First-principles data

aqueous cleavage of the Si-Cl bond of Si(OSiH3)2(OH)-Cl (a cluster model of SiO2 with leftover Cl) by F⁻, 1 M etchant, 3 more waters treated explicitly, associative channel by DLPNO-CCSD(T)/CBS//B3LYP-D4 plus ωB97M-V/SMD solvation (remark: this method missed its lab check) -> ΔG(separated reactants → reactant complex) at 25 °C 25.6 kJ mol⁻¹, Gibbs energy of activation Δ‡G for TS1 measured from the isolated reactants (formation of the Si-F bond, 25 °C) 32.2 kJ mol⁻¹, G(adduct intermediate) − G(separated reactants) at 25 °C -10.3 kJ mol⁻¹, relative free energy of TS2 at 25 °C (Si-Cl cleavage, separated reactants taken as zero) -3.6 kJ mol⁻¹, relative Gibbs energy of the post-reaction complex (25 °C, separated reactants as zero) -51.1 kJ mol⁻¹
hydrolysis of the Si–O bond in the SiO2 cluster model Si(OSiH3)2F-OSiH3 by H2O in aqueous solution, associative pathway in pure water, 3 extra explicit H2O by PBE0-D3(BJ)/SMD//B3LYP-D4 (remark: this method missed its lab check) -> ΔG(separated reactants → reactant complex) at 25 °C 23.2 kJ mol⁻¹, Gibbs energy of activation Δ‡G for TS1 measured from the isolated reactants (formation of the Si-O bond, 25 °C) 51.5 kJ mol⁻¹, Gibbs energy change from the separated reactants to the first intermediate (adduct) at 25 °C 42.2 kJ mol⁻¹, ΔG(TS2, 2 H transfers) vs. separated reactants at 25 °C 62.0 kJ mol⁻¹, relative Gibbs energy of the adduct INT2 (25 °C, separated reactants as zero) 59.0 kJ mol⁻¹, Gibbs free energy of the third intermediate (adduct) relative to the separated reactants at 25 °C 52.6 kJ mol⁻¹
HF2⁻-induced Si–N bond scission at the Si(OH)2-NH unit of the silicon nitride model ring Si(OH)2NH(SiH2NH) in water, 1 M etchant, 3 more waters treated explicitly, associative channel by PBE0-D3(BJ)/SMD//B3LYP-D4 (remark: this method missed its lab check) -> ΔG(separated reactants → reactant complex) at 25 °C 18.9 kJ mol⁻¹, Gibbs energy of activation Δ‡G for TS1 measured from the isolated reactants (formation of the Si-F bond, 25 °C) 43.9 kJ mol⁻¹, G(adduct intermediate) − G(separated reactants) at 25 °C -62.8 kJ mol⁻¹, relative free energy of TS2 at 25 °C (Si-N cleavage, separated reactants taken as zero) -47.6 kJ mol⁻¹, relative Gibbs energy of the post-reaction complex (25 °C, separated reactants as zero) -104.7 kJ mol⁻¹
breaking of the Si-N bond by F⁻(aq) in silicon nitride modeled as the cluster Si(NH2)2(OH)-NH2, 1 M etchant, 3 more waters treated explicitly, associative channel by DLPNO-CCSD(T)/CBS//B3LYP-D4 plus ωB97M-V/SMD solvation (remark: this method missed its lab check) -> ΔG(separated reactants → reactant complex) at 25 °C 18.0 kJ mol⁻¹, Gibbs energy of activation Δ‡G for TS1 measured from the isolated reactants (formation of the Si-F bond, 25 °C) 65.6 kJ mol⁻¹, Gibbs energy change from the separated reactants to the first intermediate (adduct) at 25 °C 42.8 kJ mol⁻¹, G(TS2) − G(separated reactants) for H transfer at 25 °C 49.9 kJ mol⁻¹, relative Gibbs energy of the adduct INT2 (25 °C, separated reactants as zero) 37.6 kJ mol⁻¹, relative Gibbs energy of TS3 (Si-N scission and H transfer, 25 °C, separated reactants = 0) 42.1 kJ mol⁻¹
Zn–O cleavage by NH3(aq) in Zn(OH)(H2O)2–OZn(OH)(H2O)2 (In, Ga, Zn or Sn oxide model cluster, e.g. for IGZO or ITO), 1 M etchant, 3 more waters treated explicitly, bond from the metal to the incoming group forms first by ωB97M-V/C-PCM//B3LYP-D4 (remark: this method missed its lab check; includes the metal's uptake of water; the metal may hold too few waters; forms with a further bridge, which can be much lower, were left out) -> ΔG(separated reactants → reactant complex) at 25 °C -15.3 kJ mol⁻¹, Gibbs energy of activation Δ‡G for TS1 measured from the isolated reactants (formation of the Zn-N bond, 25 °C) 5.6 kJ mol⁻¹, free energy at 25 °C of the intermediate with the bond unbroken and a new non-aqua ligand on the metal centre, relative to the isolated reactants -48.3 kJ mol⁻¹, relative free energy of TS2 at 25 °C (Zn-O cleavage, separated reactants taken as zero) -6.1 kJ mol⁻¹, relative Gibbs energy of the post-reaction complex (25 °C, separated reactants as zero) -26.6 kJ mol⁻¹
aqueous cleavage of the Ti-N bond of Ti(NH2)3-NHTi(NH2)3 (a cluster model of a nitrogen-rich nitride of Ti) by OH⁻, microsolvated by 3 additional H2O, c(etchant) = 1 mol/L, bond hydrolysis by ωB97M-V/C-PCM//B3LYP-D4 (remark: this method missed its lab check; includes the metal's uptake of water; the metal may hold too few waters; forms with a further bridge, which can be much lower, were left out) -> ΔG(separated reactants → reactant complex) at 25 °C -259.6 kJ mol⁻¹, transition-state Gibbs energy with respect to the separated reactants (Ti–N scission, 25 °C) -226.4 kJ mol⁻¹, relative Gibbs energy of the post-reaction complex (25 °C, separated reactants as zero) -257.0 kJ mol⁻¹
the aqueous cleavage of the B-N bond of B(OH)2-NHB(NH2)2 (a cluster model of boron nitride) by H3PO4, 3 further explicit waters, etchant at 1 mol/L, associative path by ωB97M-V/C-PCM//B3LYP-D4 (remark: this method missed its lab check) -> ΔG(separated reactants → reactant complex) at 25 °C 14.3 kJ mol⁻¹, Gibbs energy of activation Δ‡G for TS1 measured from the isolated reactants (formation of the B-O bond, 25 °C) 39.8 kJ mol⁻¹, Gibbs energy change from the separated reactants to the first intermediate (adduct) at 25 °C 21.9 kJ mol⁻¹, G(TS2) − G(separated reactants) for H transfer at 25 °C 34.8 kJ mol⁻¹, relative Gibbs energy of the adduct INT2 (25 °C, separated reactants as zero) -1.6 kJ mol⁻¹, free energy of the third transition state (B-N bond breaking) with respect to the isolated reactants at 25 °C 27.3 kJ mol⁻¹
aqueous-phase oxidation of the germanium–hydrogen bond of Ge(GeH3)2F-H, a cluster representing germanium, by peroxyacetic acid, 3 additional explicit water molecules, 1 M etchant, stepwise oxidation by ωB97M-V/SMD//B3LYP-D4 (remark: this method missed its lab check) -> ΔG(separated reactants → reactant complex) at 25 °C 23.8 kJ mol⁻¹, G(adduct intermediate) − G(separated reactants) at 25 °C 22.0 kJ mol⁻¹, relative Gibbs energy of the post-reaction complex (25 °C, separated reactants as zero) -364.4 kJ mol⁻¹
Si(OH)3-OAs(OH)2 + HF reaction (aqueous, Si-O cleavage, As-doped oxide cluster model), 1 M etchant, 3 more waters treated explicitly, associative channel by PBE0-D3(BJ)/SMD//B3LYP-D4 (remark: this method missed its lab check) -> ΔG(separated reactants → reactant complex) at 25 °C 11.4 kJ mol⁻¹, Gibbs energy of activation Δ‡G for TS1 measured from the isolated reactants (formation of the Si-F bond, 25 °C) 48.9 kJ mol⁻¹, G(adduct intermediate) − G(separated reactants) at 25 °C 33.5 kJ mol⁻¹, ΔG_TS2 (Si-O breaking + H transfer, T = 25 °C, relative to the free reactants) 38.7 kJ mol⁻¹, relative Gibbs energy of the post-reaction complex (25 °C, separated reactants as zero) -7.9 kJ mol⁻¹
the aqueous cleavage of the Si-N bond of Si(NH2)3-NH2 (a cluster model of silicon nitride) by acid hydrolysis with H3O⁺, 3 further explicit waters, etchant at 1 mol/L, associative path by LC-ωPBE-D3(BJ)/SMD//B3LYP-D4 (remark: this method missed its lab check) -> ΔG(separated reactants → reactant complex) at 25 °C -30.6 kJ mol⁻¹, Gibbs energy of activation Δ‡G for TS1 measured from the isolated reactants (formation of the Si-O bond, 25 °C) -3.6 kJ mol⁻¹, Gibbs energy change from the separated reactants to the first intermediate (adduct) at 25 °C -21.5 kJ mol⁻¹, ΔG(TS2, 3 H transfers) vs. separated reactants at 25 °C -11.6 kJ mol⁻¹, relative Gibbs energy of the adduct INT2 (25 °C, separated reactants as zero) -94.7 kJ mol⁻¹, free energy of the third transition state (Si-N bond breaking) with respect to the isolated reactants at 25 °C -49.9 kJ mol⁻¹
wet-etch step in which liquid water breaks the Si-C bond of Si(CH2SiH3)(OH)2-CH2SiH3 (cluster model for SiC or SiCO), neat H₂O, direct path not via an adduct, 3 added explicit H₂O by r2SCAN-D4/SMD//B3LYP-D4 (remark: this method missed its lab check) -> ΔG(separated reactants → reactant complex) at 25 °C 5.4 kJ mol⁻¹, Gibbs energy of the transition state relative to the separated reactants (Si-O forms, Si-C breaks and 4 H transfers, 25 °C) 172.7 kJ/mol, relative Gibbs energy of the post-reaction complex (25 °C, separated reactants as zero) -74.5 kJ mol⁻¹
F⁻-assisted Si–Ge bond oxidation by H2O2 in water for the SiH2(GeH3)-GeH3 cluster model of SiGe, 3 additional explicit water molecules, 1 M preassociated etchant, stepwise oxidation by ωB97M-V/C-PCM//B3LYP-D4 (remark: this method missed its lab check) -> ΔG(separated reactants → reactant complex) at 25 °C 37.5 kJ mol⁻¹, ΔG‡(TS1) vs. separated reactants (Si–O formation + H transfer, 25 °C) 65.3 kJ mol⁻¹, G(adduct intermediate) − G(separated reactants) at 25 °C 61.8 kJ mol⁻¹, Gibbs free energy of TS2 (Ge–O bond formation, Si–Ge and O–O bond cleavage, H transfer) relative to the separated reactants at 25 °C 96.7 kJ mol⁻¹, relative Gibbs energy of the post-reaction complex (25 °C, separated reactants as zero) -386.6 kJ mol⁻¹